β-Si₃N₄, carbon incorporated on the silicon sublattice complexed with a vacant nitrogen site (CSi–VN), 3-coordinate N site, mean N–Si bond length 1.74 Å, spin-only moments 1 μB (charge -2) and 0 μB (charge -3), charge -2 in a higher-lying local minimum / DD-r2SCAN (remark: it has rearranged away from the named sites; the same atoms are lower as another defect; such values missed their lab check) / relaxation energy in charge state -2, from the equilibrium geometry of charge state -3: 1.44 eV / Huang–Rhys factor for lattice relaxation after the charge-state change -3 → -2, evaluated in charge state -2: 22 / effective vibrational energy ħΩ of the charge -2 state along the -2/-3 configuration coordinate: 60 meV / relaxation energy in charge state -3, from the equilibrium geometry of charge state -2: 1.05 eV / Huang–Rhys factor for lattice relaxation after the charge-state change -2 → -3, evaluated in charge state -3: 16 / effective vibrational energy ħΩ of the charge -3 state along the -2/-3 configuration coordinate: 57 meV
baddeleyite-type HfO₂, scandium incorporated on the hafnium sublattice complexed with a vacant oxygen site (ScHf–VO), 3-coordinate O site, mean O–Hf bond length 2.08 Å, spin-only moments 1 μB (charge +2) and 0 μB (charge +1) / HSE06 (remark: from an extrapolated curve; such values missed their lab check) / relaxation energy in charge state +2, from the equilibrium geometry of charge state +1: 1.16 eV / Huang–Rhys factor for lattice relaxation after the charge-state change +1 → +2, evaluated in charge state +2: 35
alpha-Al2O3 (space group R-3c), Zn on Al's site next to interstitial H, net spin 2 μB at charge +2 and 1 μB at charge +1 / HISS (remark: it has rearranged away from the named sites; such values missed their lab check) / relaxation energy in charge state +1, from the equilibrium geometry of charge state +2: 1.66 eV
diamond-cubic Ge (space group Fd-3m), P on Ge's site next to a vacancy of Ge, net spin 0 μB at charge -1 and 1 μB at charge -2 / DD-r2SCAN (remark: the spin is unsure; depends on the cell's size; such values missed their lab check) / relaxation energy in charge state -1, from the equilibrium geometry of charge state -2: 0.03 eV / Huang–Rhys factor for lattice relaxation after the charge-state change -2 → -1, evaluated in charge state -1: 3.2 / effective vibrational energy ħΩ of the charge -1 state along the -1/-2 configuration coordinate: 9 meV / relaxation energy in charge state -2, from the equilibrium geometry of charge state -1: 0.04 eV / Huang–Rhys factor for lattice relaxation after the charge-state change -1 → -2, evaluated in charge state -2: 4.2 / effective vibrational energy ħΩ of the charge -2 state along the -1/-2 configuration coordinate: 10 meV
α-GaN, iron incorporated on the gallium sublattice complexed with germanium incorporated on the gallium sublattice (FeGa–GeGa), net spin moment: 5 μB for charge +1, 4 μB for charge 0 / r2SCAN (remark: such values missed their lab check) / relaxation energy in charge state +1, from the equilibrium geometry of charge state 0: 0.46 eV / Huang–Rhys factor for lattice relaxation after the charge-state change 0 → +1, evaluated in charge state +1: 7.0 / effective vibrational energy ħΩ of the charge +1 state along the +1/0 configuration coordinate: 59 meV / relaxation energy in charge state 0, from the equilibrium geometry of charge state +1: 0.44 eV / Huang–Rhys factor for lattice relaxation after the charge-state change +1 → 0, evaluated in charge state 0: 6.9 / effective vibrational energy ħΩ of the charge 0 state along the +1/0 configuration coordinate: 56 meV
tetragonal SrTiO₃ (space group I4/mcm, #140), copper incorporated on the titanium sublattice (CuTi), net spin moment: 2 μB for charge -1, 1 μB for charge -2 / HISS (remark: depends on the cell's size; may include a distortion of the host itself; such values missed their lab check) / relaxation energy in charge state -1, from the equilibrium geometry of charge state -2: 1.05 eV / Huang–Rhys factor for lattice relaxation after the charge-state change -2 → -1, evaluated in charge state -1: 29 / effective vibrational energy ħΩ of the charge -1 state along the -1/-2 configuration coordinate: 29 meV / relaxation energy in charge state -2, from the equilibrium geometry of charge state -1: 1.10 eV / Huang–Rhys factor for lattice relaxation after the charge-state change -1 → -2, evaluated in charge state -2: 29 / effective vibrational energy ħΩ of the charge -2 state along the -1/-2 configuration coordinate: 31 meV
ordered Hf₀.₅Zr₀.₅O₂ (space group Pc, #7), silicon incorporated on the hafnium sublattice (SiHf), net spin moment: 1 μB for charge +1, 0 μB for charge 0 / DD-r2SCAN (remark: it has rearranged away from the named sites; from an extrapolated curve; such values missed their lab check) / relaxation energy in charge state +1, from the equilibrium geometry of charge state 0: 1.45 eV / Huang–Rhys factor for lattice relaxation after the charge-state change 0 → +1, evaluated in charge state +1: 43
4H-SiC (space group P63mc), Mg on Si's site next to a vacancy of Si, on the quasi-cubic site of Si and the quasi-cubic site of Si, net spin 0 μB at charge 0 and 1 μB at charge -1, in a metastable form at charge -1 / HISS (remark: the same atoms are lower as another defect; the spin is unsure; may be a broken-symmetry spin state; such values missed their lab check) / relaxation energy in charge state 0, from the equilibrium geometry of charge state -1: 0.49 eV / Huang–Rhys factor for lattice relaxation after the charge-state change -1 → 0, evaluated in charge state 0: 7.0 / effective vibrational energy ħΩ of the charge 0 state along the 0/-1 configuration coordinate: 63 meV / relaxation energy in charge state -1, from the equilibrium geometry of charge state 0: 0.46 eV / Huang–Rhys factor for lattice relaxation after the charge-state change 0 → -1, evaluated in charge state -1: 6.7 / effective vibrational energy ħΩ of the charge -1 state along the 0/-1 configuration coordinate: 63 meV
wurtzite BeO (space group P6₃mc, #186), boron incorporated on the beryllium sublattice (BBe), net spin moment: 1 μB for charge 0, 0 μB for charge -1 / r2SCAN (remark: one charge is never the lowest (negative U); such values missed their lab check) / relaxation energy in charge state 0, from the equilibrium geometry of charge state -1: 2.50 eV / Huang–Rhys factor for lattice relaxation after the charge-state change -1 → 0, evaluated in charge state 0: 28 / effective vibrational energy ħΩ of the charge 0 state along the 0/-1 configuration coordinate: 83 meV / relaxation energy in charge state -1, from the equilibrium geometry of charge state 0: 2.45 eV / Huang–Rhys factor for lattice relaxation after the charge-state change 0 → -1, evaluated in charge state -1: 24 / effective vibrational energy ħΩ of the charge -1 state along the 0/-1 configuration coordinate: 98 meV
alpha-quartz SiO₂ (space group P3₂21, #154), boron incorporated on the silicon sublattice complexed with phosphorus incorporated on the silicon sublattice (BSi–PSi), M_tot = 1 μ_B at q = -1, M_tot = 0 μ_B at q = -2, metastable state at q = -2 / HISS (remark: one charge is never the lowest (negative U); the pair isn't bound at some charges; such values missed their lab check) / relaxation energy in charge state -1, from the equilibrium geometry of charge state -2: 2.50 eV / Huang–Rhys factor for lattice relaxation after the charge-state change -2 → -1, evaluated in charge state -1: 52 / effective vibrational energy ħΩ of the charge -1 state along the -1/-2 configuration coordinate: 44 meV / relaxation energy in charge state -2, from the equilibrium geometry of charge state -1: 2.51 eV / Huang–Rhys factor for lattice relaxation after the charge-state change -1 → -2, evaluated in charge state -2: 81 / effective vibrational energy ħΩ of the charge -2 state along the -1/-2 configuration coordinate: 28 meV
zinc-blende ZnSe (space group F-43m), vacancy of Zn, net spin 1 μB at charge +1 and 0 μB at charge 0 / DD-r2SCAN (remark: the same atoms are lower as another defect; from an extrapolated curve; such values missed their lab check) / relaxation energy in charge state +1, from the equilibrium geometry of charge state 0: 0.24 eV / Huang–Rhys factor for lattice relaxation after the charge-state change 0 → +1, evaluated in charge state +1: 19
cassiterite (SnO₂), sulfur incorporated on the oxygen sublattice (SO), net spin moment: 1 μB for charge +5, 0 μB for charge +4 / HSE06 (remark: one charge is never the lowest (negative U); the same atoms are lower as another defect; it has rearranged away from the named sites; an unsure charge correction; such values missed their lab check) / relaxation energy in charge state +5, from the equilibrium geometry of charge state +4: 1.38 eV / Huang–Rhys factor for lattice relaxation after the charge-state change +4 → +5, evaluated in charge state +5: 67 / effective vibrational energy ħΩ of the charge +5 state along the +5/+4 configuration coordinate: 17 meV / relaxation energy in charge state +4, from the equilibrium geometry of charge state +5: 1.62 eV / Huang–Rhys factor for lattice relaxation after the charge-state change +5 → +4, evaluated in charge state +4: 74 / effective vibrational energy ħΩ of the charge +4 state along the +5/+4 configuration coordinate: 19 meV
zinc-blende GaAs, iron interstitial (Feᵢ), M_tot = 4 μ_B at q = +2, M_tot = 3 μ_B at q = +1, metastable state at q = +2 / HSE06 (remark: such values missed their lab check) / relaxation energy in charge state +2, from the equilibrium geometry of charge state +1: 0.12 eV / Huang–Rhys factor for lattice relaxation after the charge-state change +1 → +2, evaluated in charge state +2: 7.2 / effective vibrational energy ħΩ of the charge +2 state along the +2/+1 configuration coordinate: 16 meV / relaxation energy in charge state +1, from the equilibrium geometry of charge state +2: 0.13 eV / Huang–Rhys factor for lattice relaxation after the charge-state change +2 → +1, evaluated in charge state +1: 7.3 / effective vibrational energy ħΩ of the charge +1 state along the +2/+1 configuration coordinate: 16 meV
zinc-blende GaP, rhodium incorporated on the gallium sublattice (RhGa), net spin moment: 0 μB for charge +2, 1 μB for charge +1 / HSE06 (remark: such values missed their lab check) / relaxation energy in charge state +2, from the equilibrium geometry of charge state +1: 0.18 eV / Huang–Rhys factor for lattice relaxation after the charge-state change +1 → +2, evaluated in charge state +2: 9.8 / effective vibrational energy ħΩ of the charge +2 state along the +2/+1 configuration coordinate: 17 meV / relaxation energy in charge state +1, from the equilibrium geometry of charge state +2: 0.21 eV / Huang–Rhys factor for lattice relaxation after the charge-state change +2 → +1, evaluated in charge state +1: 10 / effective vibrational energy ħΩ of the charge +1 state along the +2/+1 configuration coordinate: 18 meV
wurtzite AlN (space group P63mc), Ta on Al's site, net spin 0 μB at charge +2 and 1 μB at charge +1 / DD-r2SCAN (remark: such values missed their lab check) / relaxation energy in charge state +2, from the equilibrium geometry of charge state +1: 0.90 eV / Huang–Rhys factor for lattice relaxation after the charge-state change +1 → +2, evaluated in charge state +2: 19 / effective vibrational energy ħΩ of the charge +2 state along the +2/+1 configuration coordinate: 41 meV / relaxation energy in charge state +1, from the equilibrium geometry of charge state +2: 0.86 eV / Huang–Rhys factor for lattice relaxation after the charge-state change +2 → +1, evaluated in charge state +1: 19 / effective vibrational energy ħΩ of the charge +1 state along the +2/+1 configuration coordinate: 38 meV
sphalerite-type CdTe, rhenium incorporated on the cadmium sublattice (ReCd), M_tot = 0 μ_B at q = +1, M_tot = 1 μ_B at q = 0, metastable state at q = 0 / DD-r2SCAN (remark: a lower electronic state was found; such values missed their lab check) / relaxation energy in charge state +1, from the equilibrium geometry of charge state 0: 0.26 eV / Huang–Rhys factor for lattice relaxation after the charge-state change 0 → +1, evaluated in charge state +1: 25 / effective vibrational energy ħΩ of the charge +1 state along the +1/0 configuration coordinate: 9 meV / relaxation energy in charge state 0, from the equilibrium geometry of charge state +1: 0.25 eV / Huang–Rhys factor for lattice relaxation after the charge-state change +1 → 0, evaluated in charge state 0: 24 / effective vibrational energy ħΩ of the charge 0 state along the +1/0 configuration coordinate: 9 meV
InGaZnO₄ (space group P2/m, #10), tungsten incorporated on the indium sublattice complexed with a vacant zinc site (WIn–VZn), with an ordered cation distribution, In sublattice site surrounded by 6 O at 2.19 Å on average, net spin moment 0 μB when the charge is +1 and 1 μB when it is 0 / HSE06 (remark: such values missed their lab check) / relaxation energy in charge state +1, from the equilibrium geometry of charge state 0: 0.89 eV / Huang–Rhys factor for lattice relaxation after the charge-state change 0 → +1, evaluated in charge state +1: 21 / effective vibrational energy ħΩ of the charge +1 state along the +1/0 configuration coordinate: 37 meV / relaxation energy in charge state 0, from the equilibrium geometry of charge state +1: 0.90 eV / Huang–Rhys factor for lattice relaxation after the charge-state change +1 → 0, evaluated in charge state 0: 21 / effective vibrational energy ħΩ of the charge 0 state along the +1/0 configuration coordinate: 36 meV
zinc-blende InP (space group F-43m), Ru on In's site, net spin 1 μB at charge 0 and 2 μB at charge -1 / r2SCAN (remark: one charge would lose its carrier to a band; such values missed their lab check) / relaxation energy in charge state 0, from the equilibrium geometry of charge state -1: 0.16 eV / Huang–Rhys factor for lattice relaxation after the charge-state change -1 → 0, evaluated in charge state 0: 11 / effective vibrational energy ħΩ of the charge 0 state along the 0/-1 configuration coordinate: 13 meV / relaxation energy in charge state -1, from the equilibrium geometry of charge state 0: 0.16 eV / Huang–Rhys factor for lattice relaxation after the charge-state change 0 → -1, evaluated in charge state -1: 10 / effective vibrational energy ħΩ of the charge -1 state along the 0/-1 configuration coordinate: 13 meV
diamond cubic Si (space group Fd-3m), Se on Si's site / HSE06 (remark: unreliable, as a larger cell changes the relaxation energy greatly) / Franck–Condon relaxation energy on electron trapping by the +2 charge state: 0.08 eV
ordered AlSb₀.₁₂₅As₀.₈₇₅ (space group F4̄3m, #216), chlorine incorporated on the antimony sublattice (ClSb), alloy with ordered site occupancies / HSE06 (remark: a charge may not be stable; unreliable, as a larger cell changes the relaxation energy greatly) / lattice relaxation energy for hole capture by the +1 charge state: 0.37 eV / mean energy of the phonons coupled to hole capture by a centre of charge +1: 28 meV
zinc-blende ZnTe, vacant zinc site (VZn), net spin moment: 0 μB for charge 0, 1 μB for charge -1 / HSE06 (remark: the spin is unsure; such values missed their lab check) / relaxation energy in charge state -1, from the equilibrium geometry of charge state 0: 1.52 eV
monoclinic ZrO₂ (space group P2₁/c, #14), platinum incorporated on the zirconium sublattice (PtZr), M_tot = 1 μ_B at q = -3, M_tot = 0 μ_B at q = -4, metastable state at q = -3 / HSE06 (remark: it has rearranged away from the named sites; one charge is never the lowest (negative U); such values missed their lab check) / relaxation energy in charge state -3, from the equilibrium geometry of charge state -4: 1.22 eV / Huang–Rhys factor for lattice relaxation after the charge-state change -4 → -3, evaluated in charge state -3: 45 / effective vibrational energy ħΩ of the charge -3 state along the -3/-4 configuration coordinate: 22 meV / relaxation energy in charge state -4, from the equilibrium geometry of charge state -3: 1.45 eV / Huang–Rhys factor for lattice relaxation after the charge-state change -3 → -4, evaluated in charge state -4: 63 / effective vibrational energy ħΩ of the charge -4 state along the -3/-4 configuration coordinate: 20 meV
bixbyite In₂O₃, tellurium incorporated on the oxygen sublattice (TeO), M_tot = 0 μ_B at q = +6, M_tot = 1 μ_B at q = +5, metastable state at q = +6 / r2SCAN (remark: it has rearranged away from the named sites; a lower state was found; one charge is never the lowest (negative U); an unsure charge correction; such values missed their lab check) / relaxation energy in charge state +6, from the equilibrium geometry of charge state +5: 1.38 eV
monoclinic Ga₂O₃, aluminum incorporated on the gallium sublattice complexed with a vacant oxygen site (AlGa–VO), with the Ga site 6-coordinated by O (⟨d⟩ = 2.00 Å) and the O site 3-coordinated by Ga (⟨d⟩ = 1.87 Å), net spin moment 1 μ_B at q = +1, 0 μ_B at q = 0, q = +1 metastable / r2SCAN (remark: one charge is never the lowest (negative U); the pair isn't bound at some charges; such values missed their lab check) / relaxation energy in charge state +1, from the equilibrium geometry of charge state 0: 1.09 eV / Huang–Rhys factor for lattice relaxation after the charge-state change 0 → +1, evaluated in charge state +1: 36 / effective vibrational energy ħΩ of the charge +1 state along the +1/0 configuration coordinate: 24 meV / relaxation energy in charge state 0, from the equilibrium geometry of charge state +1: 1.29 eV / Huang–Rhys factor for lattice relaxation after the charge-state change +1 → 0, evaluated in charge state 0: 35 / effective vibrational energy ħΩ of the charge 0 state along the +1/0 configuration coordinate: 31 meV